r²SCAN+rVV10 gives Cl₆Cs₂W in I4/mmm a net moment of 0.00 μB/atom.